DFT (r2SCAN) run on orthorhombic CdS2Zn (320) surface (#33) finished: surface energy γ = 0.46 J m⁻²
DFT (r2SCAN) run on orthorhombic FeNi2 (010) surface (#71) finished: surface energy γ = 2.59 J m⁻²